Simulation summary

When an O atom (bonded to 2 Ga; 2.85 Å from the defect) at interstitial H (charge -1; as H on metal; nearest metals Ga at 1.5 Å, In at 2.7 Å, Ga at 2.8 Å, Ga at 3.5 Å and Ga at 3.6 Å) in amorphous In-Ga mixed oxide with a molar In-to-Ga ratio of 1:2 is calculated with DFT-r2SCAN (remark: not checked against measurements; a learned potential made the glass; usually not the lowest form at this charge; includes a lasting rearrangement of the glass; without the cell's charged background, about 0.2 eV higher per unit of positive charge; with the core hole its sign may differ), the O 1s BE shift (initial state only) vs. mean O BE of the defect-free film is -0.61 eV and the initial-state ΔBE(O 1s) vs. the same atom without the defect is 0.21 eV.
We ran r2SCAN with HSE06 band edges on La substituting for Sn (LaSn) in inverse spinel zinc orthostannate (P4_122) (each chemical potential set to the energy per atom of the pure element) (remark: not checked against measurements) and found that its energy of defect formation with the Fermi level at the gap centre is -1.32 eV and its lowest-formation-energy charge state at midgap is -1 e.
We ran binary-encounter-Bethe (BEB) theory on G0W0 levels//ωB97X-D3(BJ) on gaseous Fe(O2CH) (name: (formato)iron) (remark: not checked against measurements; a ground state's spin is unsure) and found that its total electron-impact ionization cross section at 50 eV is 7.89 Å², its total electron-impact ionization cross section at 70 eV is 8.62 Å², its total electron-impact ionization cross section at 100 eV is 8.77 Å², its total electron-impact ionization cross section at 200 eV is 7.64 Å², its total electron-impact ionization cross section at 500 eV is 4.93 Å² and its total electron-impact ionization cross section at 1000 eV is 3.13 Å².
We ran rev-vdW-DF2 on the reaction TaI5* → TaI4* + I* on Si-terminated TaSi2(10-12) precovered with 7.9 Cl per nm² (1.53 nm² cell) (remark: this method missed its lab check on clean surfaces' barriers; the surface itself rearranges; counts from the reactant's rearranged layer; the top may be too high, as its layer is in a higher form than the reactant's; may include a further rebuilding of the surface; the clean surface was searched harder than the layer; only an estimate, as no saddle converged; it binds differently on the clean surface; the clean surface's value is doubtful) and found that its E_TS(covered) − E_TS(clean), both relative to the gas phase is 2.94 eV.
We ran rev-vdW-DF2//r2SCAN+rVV10 on the reaction O-H* + ZrBr4 → O-ZrBr3* + HBr (first ligand exchange) on hydroxylated m-ZrO2(-111), OH_br density = 4.5 nm⁻² (br = bridging) (A = 1.33 nm² per surface cell) (remark: not checked against measurements) and found that its precursor-state adsorption energy before reaction (negative = bound) is -2.60 eV, its E_rxn (separated products vs. separated reactants) is -1.62 eV, its energy change from separated reactants to products still adsorbed on the surface is -2.26 eV and its E_des (product) is 0.64 eV.
We ran PBEsol ΔSCF on HSE06 geometries on an O atom (bonded to 3 Al at 1.82 to 2.15 Å; 4.8 Å from the defect's centre; 6.5 Å into the amorphous Al2O3 from the interface) at an O vacancy (charge 0; 3.8 Å into the amorphous Al2O3 from the interface) in a stack of Al2O3/Si(001) (remark: atoms' shifts narrowly missed their lab check; one small model of the interface; includes a wider rearrangement of the stack) and found that its total minus initial-state O 1s BE shift, both measured from the mean line inside the amorphous Al2O3 with the defect absent is -0.38 eV.
When polar orthorhombic (Pca21) ZrO2 with In on 6.25% of the cation sites and compensating vacancies on 1.56% of the O sites (epitaxial constraint: polar phase (001), biaxial strain -2%, orientation of lowest energy for this phase, 1 SQS, Zr30In2O63) is calculated with DFT-PBEsol (remark: not checked against measurements), the energy difference from the polar Pca2_1 film, E − E_film(Pca2_1) is -23.4 meV per formula unit.
We ran DFT-HSE06 on an O vacancy with added H and OH near the interface of Si4O5N2 on Si(001) (0.3 Å into the a-Si4O5N2 from interface 1) (remark: one site in one model; shallow levels aren't counted; a lower structure may be missing; its depth differs with its charge) and found that its Fermi-level-independent charge state within the band gap of Si is 0.00 e.
We ran r2SCAN+rVV10 on rev-vdW-DF2 geometries on an ordered monolayer of the phosphonic acid C18H39O3P (R-PO(OH)2 → RPO3H* + ½ H2, R = octadecyl) on clean RuAl(110) surface (3.19 molecules/nm², 2 per cell) (remark: this kind of calculation missed its lab check; r2SCAN+rVV10's magnetism here may be an artefact; such changes were mostly too negative) and found that its work function shift relative to the uncoated surface is -1.59 eV.
We ran optB86b-vdW on r2SCAN geometries on interstitial vanadium diffusion in diniobium nitride (Nb2N) (P-31m) (remark: not checked against measurements) and found that its barrier to migration parallel to the (001) plane is 0.41 eV, its upper bound on the barrier to 3D long-range migration, E_m is 0.64 eV, its dissolution energy of V at the rate-limiting saddle point (reference: bulk vanadium) is 5.97 eV, its ΔE (true interstitial − most stable form, on a host atom's site) is 0.00 eV and its direct interstitial hopping barrier (no intermediate substitutional configuration) is 0.41 eV.
When an O atom (bonded to 2 In and 2 Zn; 3.60 Å from the defect) at interstitial H (charge -1; as a hydroxyl; nearest metals Zn at 2.4 Å, In at 2.6 Å, Ga at 2.6 Å, In at 2.7 Å and In at 2.9 Å) in amorphous 3:1:1 indium-gallium-zinc oxide is calculated with DFT-r2SCAN (remark: such values missed their lab check; a learned potential made the glass; metals trap two of the electrons, and in HSE06 such forms are almost never as stable as charge +1; includes a lasting rearrangement of the glass), the ¹⁷O NMR quadrupolar coupling parameter C_Q is 2.35 MHz and the EFG tensor asymmetry is 0.18.
When vacancy-mediated migration of Cd in tantalum diboride (TaB2) (P6/mmm) (occupying the Ta lattice site, associated with a missing Ta atom) is calculated with RPBE on r2SCAN geometries (remark: not checked against measurements; a structure wasn't relaxed in its final electronic state; activation energies built on it missed their lab check), the barrier to migration parallel to the (001) plane is 5.79 eV, the upper bound on the barrier to 3D long-range migration, E_m is 7.62 eV and the energy of the highest solute–vacancy exchange transition state above the lowest-energy solute–vacancy pair is 0.60 eV.
When the aqueous Si(SiH3)3-SiH3 + H2O reaction assisted by NH3 (Si–Si cleavage in a cluster model of silicon) (3 extra explicit H2O, [etchant] = 1 M, associative pathway) is calculated with ωB97M-V/C-PCM//B3LYP-D4 (remark: this method missed its lab check), the Gibbs energy of activation at 25 °C taken as the largest increase from the reactants or any preceding minimum is 112.8 kJ mol⁻¹ and the log10 of the Eyring rate constant per bond (s⁻¹) at 25 °C and 1 M etchant is -7.0.
We ran r2SCAN+rVV10//rev-vdW-DF2 on HCOOH(ads) → COOH(ads) + H(ads) on Ru(10-15) at a CO precoverage of 8.9 nm⁻² (in-plane cell area 1.35 nm²) (remark: the same calculation in rev-vdW-DF2 missed its lab check on clean surfaces' barriers; the barrier may be too high, as the path starts above the reactants' lowest state; the layer rearranges into a higher form than its reference, and a lower one may exist; the search may have missed a lower arrangement of the layer; any barrier to entering the layer is left out) and found that its transition-state energy referenced to the vapor-phase reactant is -0.75 eV.
When a Ga atom (neighbours O at 1.84, 1.84 and 1.91 Å; H at 1.61 Å; nearest metal Ga at 3.20 Å; 1.61 Å from the defect) at an O vacancy holding one H (charge 0; as H on metal; the missing O was bonded to 1 In and 2 Ga; nearest metals Ga at 1.8 Å, In at 2.1 Å, Ga at 2.8 Å, In at 3.5 Å and Ga at 3.7 Å) in amorphous In-Ga oxide (In:Ga = 1:1) is calculated with LAK on r2SCAN geometries (remark: not checked against measurements; a learned potential made the glass; it may ionize in a larger cell; the isotropic part lacks core polarization; this form is never the stable one in HSE06), the isotropic component of the ⁶⁹Ga hyperfine coupling tensor is 37.3 MHz, the principal hyperfine parameter A_ii(⁶⁹Ga), smallest by absolute value is 31.9 MHz, the intermediate-magnitude principal component of the gallium-69 hyperfine interaction is 32.5 MHz and the ⁶⁹Ga hyperfine principal value (largest in magnitude) is 47.6 MHz.
We ran r2SCAN with half a core hole on an O atom (neighbours Ga at 1.87 Å (which has 4 O), Ga at 1.91 Å (4 O), Zn at 2.02 Å (4 O)) in amorphous Ga-Zn mixed oxide with a molar Ga-to-Zn ratio of 2:1 (pristine, quenched model 8, 1 eV broadening, energies calibrated against the measured ZnO peak) (remark: not checked against measurements; a learned potential made the glass) and found that its O K-edge XAS peak cross-section (1st of 3 peaks) is 1.13 Mb, its peak absorption cross section at the oxygen K edge (2nd peak out of 3) is 1.17 Mb and its σ_peak (O K-edge XAS, peak 3 of 3) is 0.58 Mb.
When the etch step (*NH)(*O)2SiF + HF(g) + NH3(g) → (*O)2SiF2···*NH2 + NH3(g) (HF adding across the Si-N back bond, with NH3 as the proton's relay; NH in place of one of the site's O neighbours) on silanol-terminated alpha-cristobalite SiO2 (101) surface, 4.9 OH nm⁻², all single silanols (surface area of 1.63 nm² per cell) is calculated with transition-state theory on ωB97M-V//r2SCAN+rVV10 with a CCSD(T) cluster correction (remark: r2SCAN+rVV10 missed its lab check on barriers; a higher saddle may lie on the way; the products lie above the transition state; the saddle covers only a later part of the step), the log10 k_ads→TS (s⁻¹) at 25 °C, adsorbed state as reactant is 3.8, the log10 k_ads→TS (s⁻¹) at 250 °C, adsorbed state as reactant is 7.6 and the log10 k_ads→TS (s⁻¹) at 600 °C, adsorbed state as reactant is 9.6.
When the reaction Si-O + H2 → Si-H + H-O of one molecule with one Si-O bond in amorphous Si40O70 (SiOₓ, x = 1.75) (one bond picked for low TS energy, r = 1.65 Å, attacked Si coordination: 2 O + 2 Si, leaving O coordination: 2 Si, angle at leaving atom: 146°) is calculated with PBE0-D3(BJ) on r2SCAN+rVV10 geometries (remark: the same calculation in r2SCAN+rVV10 missed its lab check on reaction energies; the glass is a bond-switching model), the Δ_rE relative to the infinitely separated molecule and glass, negative if exoergic is 1.04 eV.
When HfS2, P-3m1 phase, with 5.56% of S replaced by Br (1.7 × 10^21 cm^-3) (non-SOC calculation, bulk layered phase, ordered array of charge-neutral dopants, undoped lattice constants from r2SCAN+rVV10) is calculated with r2SCAN on r2SCAN+rVV10 geometries (remark: the same calculation in HSE06 missed its lab check), the electron conductivity effective mass is 0.759 m_e and the ħω_p is 1.73 eV.
When a neutral Zn atom on Ga's site in H-covered GaN(000-1) (H on three top atoms in four, 1.05 nm² cell) is calculated with RPBE//r2SCAN+rVV10 (remark: r2SCAN+rVV10 missed its lab check; may include the trapping of the dopant's carrier; the polar slab has an unscreened field), the E(layer 2) − E(layer 6) is -0.27 eV and the fourth-layer segregation energy, referenced to the sixth layer, negative if favourable is 0.03 eV.
When the reaction TaI* → Ta* + I* on Al-terminated Al3Ta(110) precovered with 17.2 Al per nm² (1.4 nm² cell) is calculated with harmonic transition-state theory on rev-vdW-DF2 (remark: this method missed its lab check on clean surfaces' barriers; the surface itself rearranges; an adsorbed state may be short-lived; the barrier may be far too high, as the path may not begin at the reactant's lowest pose; only an estimate, as no saddle converged), the log10 of the rate constant of the forward reaction in s⁻¹ at 200 °C is 4.8, the log10 of the rate constant of the forward reaction in s⁻¹ at 300 °C is 6.3 and the log10 of the rate constant of the forward reaction in s⁻¹ at 400 °C is 7.4.
We ran DFT-r2SCAN on an O atom (bonded to 3 Ga; 3.36 Å from the defect) at an O vacancy holding two H (charge 0; as two H on metals; the missing O was bonded to 3 Ga; nearest metals Ga at 1.7 Å, Ga at 1.9 Å, Ga at 2.3 Å, Ga at 3.3 Å and Ga at 3.4 Å) in amorphous Ga-Zn oxide (Ga:Zn = 5:1) (remark: such values missed their lab check; a learned potential made the glass) and found that its ¹⁷O NMR quadrupolar coupling parameter C_Q is 5.65 MHz and its EFG tensor asymmetry is 0.15.
When Si–N bond cleavage by H3PO4 together with H3O⁺ in the silicon nitride cluster model Si(NHSiH3)2(NH2)-NHSiH3 in aqueous solution (3 extra explicit H2O, [preassociated etchant] = 1 M, associative mechanism) is calculated with ωB97M-V/C-PCM//B3LYP-D4 (remark: this method missed its lab check), the Gibbs free energy of association of the separated reactants into the reactant complex at 25 °C is -28.9 kJ mol⁻¹, the Gibbs free energy change at 25 °C from the separated reactants to transition state 1 (Si-O bond-forming step) is 28.4 kJ mol⁻¹, the Gibbs free energy of the first intermediate (adduct) relative to the separated reactants at 25 °C is -14.0 kJ mol⁻¹, the G_rel of the 2nd TS (H transfer, 25 °C, reference: reactants at infinite separation) is -4.2 kJ mol⁻¹, the ΔG of the second intermediate vs. separated reactants (adduct, 25 °C) is -38.3 kJ mol⁻¹ and the Gibbs free energy of TS3 (Si-N bond cleavage) relative to the separated reactants at 25 °C is -20.0 kJ mol⁻¹.
When one impact of a neutral 25 eV Xe atom on GaN(0001), with three Cl for every four top Ga atoms (incident along the normal, on a line that passes 1.42 Å from Cl 1.8 Å above the top and 0.16 Å from Ga 0.1 Å below the top, slab at 0 K, depths below the host's highest atom, negative above it) is calculated with r2SCAN molecular dynamics (remark: one trajectory, not a mean), the ΔE_pot at 482.7 fs is 7.66 eV.
When a single Mo adatom on Ti(0001) under 3% of biaxial compression is calculated with transition-state theory on RPBE (remark: not checked against measurements; probably depends on the cell's size; functionals disagree on its spin; the clean slab's structure differs between functionals; the prefactor is assumed, and may be tenfold off; only a scale, as the barrier is under 3 kT), the rate constant k_hop(400 °C) per path, easiest direction is 9.2e+11 s⁻¹.
When the CHOH adsorbate on Ir(211) with an existing adlayer of 1.6 C5H4Me per nm² (in-plane cell area 1.82 nm²) is calculated with rev-vdW-DF2 (remark: this method missed its lab check on clean surfaces), the formation energy relative to CH4(g), H2O(g) and H2(g) is 0.43 eV.
We ran r2SCAN+rVV10 on rescaled rev-vdW-DF2 geometries on Zr substituting for one Si atom at a depth of 0.4 Å in Sc-terminated ScSi(010) (axes c < a < b) (remark: the same calculation in rev-vdW-DF2 missed its lab check on pure metals; not fully relaxed) and found that its substitution energy of Zr for Si relative to bulk Zr and bulk Si is 3.21 eV.
We ran rev-vdW-DF2 on Sc(MeCp)3 adsorbed on Al/Sc-terminated Al3Sc(111) precovered with 6.9 CH3 per nm² (in-plane cell area 2.03 nm²) and found that its max. Sc-C bond length (adsorbate) is 2.69 angstrom and its length of the longest C-C bond within the adsorbed species is 1.50 angstrom.
We ran one-shot HSE06 on r2SCAN+rVV10 orbitals and geometries on an unsupported (001) slab of rutile TiO2 (space group P42/mnm) containing 10 cation layers (peroxo groups on both faces, from 3 extra O on each per 84 Å², 2×2 cell) (remark: not checked against measurements; the k-mesh can miss a band edge) and found that its IP (average of both sides) is 7.67 eV.
When a B atom (bonded to 3 Cl, and to Ge of the surface) of intact adsorbed BCl3 on bare Ge(100) in the p(2×2) buckled-dimer reconstruction (adsorption density 0.78 nm⁻²) is calculated with r2SCAN on r2SCAN+rVV10 geometries (remark: partly dissociated, with a bond stretched by over 18%; at best metastable, as a reacted form is lower), the ground-state QTAIM charge of B is 1.40 e.
When Mg on Hf's site next to N on O's site in HfZrO4 (Pc) (polar orthorhombic phase, Hf and Zr in alternate (001) planes, charge -1, at a 3-fold site of O, C1 symmetry) is calculated with DFT-r2SCAN, the bond length r(N–O) in the defect centre is 1.516 angstrom and the total magnetic moment (spin contribution) is 0 μB.
We ran DFT-PBEsol on germanium at the commensurate interface between Cu(111) and the Ta-terminated (0001) surface of trigonal Ta2N (A = 0.72 nm² per solute, coincidence lattice of 13:9 surface meshes, azimuthal rotation 13.9°, Ta2N strained by -1.2% and -1.2%) (remark: the same calculation in r2SCAN missed its lab check; an idealized interface, with no sites tried inside the Ta2N; the conductor would break within itself first) and found that its Rice-Wang strengthening energy per solute atom (positive = strengthening, negative = embrittling), solute remaining on the Ta2N surface is -0.63 eV.